First-principles data

Within r2SCAN, tetragonal HfPdAl2 [P4/mmm] is found to have an occupation n_5d per Hf atom of 3.2, a hafnium 5d band centre (filled states only, Fermi level at zero) of -1.89 eV, an occupation n_4d per Pd atom of 9.4, a palladium 4d band centre (filled states only, Fermi level at zero) of -4.11 eV, an occupation n_3p per Al atom of 2.2 and an aluminum 3p band centre (filled states only, Fermi level at zero) of -3.58 eV.
Within HSE06, monoclinic RbOH·H2O [P2_1/c] is found to have a calculated bandgap of 6.05 eV.
Within r2SCAN+rVV10, monoclinic C5H8F4N2O [C2/c] is found to have an energy spacing of the two uppermost valence bands of 0.00 eV.
La6AuIn5 [Immm] was studied in r2SCAN, where its occupation n_5s per In atom equals 1.2, its indium 5s band centre (filled states only, Fermi level at zero) equals -5.35 eV, its occupation n_5p per In atom equals 2.0 and its indium 5p band centre (filled states only, Fermi level at zero) equals -1.44 eV.
hexagonal Y4AuC2S [P-6m2] was studied in r2SCAN, where its average interband contribution to Im(ε) in the 800–2500 nm range equals 6.0.
Within HSE06, Na2RhH2F8 [C2/m] is found to have a max. abs. magnetic moment per Rh atom (within atomic spheres) of 0.61 μ_B.
Zr3Ru2IrGa3 [P-62m] was studied in r2SCAN, where its ⟨V_Bader⟩(Zr) equals 13.7 Å3, its ⟨V_Bader⟩(Ru) equals 22.0 Å3, its ⟨V_Bader⟩(Ir) equals 22.2 Å3 and its ⟨V_Bader⟩(Ga) equals 15.1 Å3.
orthorhombic Ag3NbS4 [Pmn2_1] was studied in r2SCAN, where its calculated bandgap equals 1.44 eV.
rhombohedral Li4ScPu3Se8 [R-3m] was studied in r2SCAN, where its average volume per atom equals 23.5 Å3/atom.
Within r2SCAN+rVV10, orthorhombic KLi(NH2)2 [Pnma] is found to have a modulus of rigidity of 14.8 GPa, a tensile modulus of 37.6 GPa, a Poisson's ratio of 0.27, a theoretical density of 1.72 g/cm^3, a modulus of hydrostatic compression of 26.8 GPa and an A^U of 0.59.
tetragonal Mn2Co2Ir2AlSi [P-4m2] was studied in r2SCAN, where its ε_2 at 0.5 eV excluding the intraband (Drude) term equals 30, its ε_2 at 0.75 eV excluding the intraband (Drude) term equals 26, its ε_2 at 1 eV excluding the intraband (Drude) term equals 16, its ε_2 at 1.25 eV excluding the intraband (Drude) term equals 13, its ε_2 at 1.5 eV excluding the intraband (Drude) term equals 12 and its ε_2 at 2 eV excluding the intraband (Drude) term equals 15.
tetragonal Gd2Pd2O5 [P4_2/m] was studied in r2SCAN, where its principal EFG component V_zz at the Gd site equals 4.07 ×10²¹ V/m², its EFG asymmetry parameter η at the Gd site equals 0.00, its absolute value of eQV_zz/h at the gadolinium nucleus equals 125 MHz and its position of the highest-frequency peak in the gadolinium NQR spectrum equals 62.5 MHz.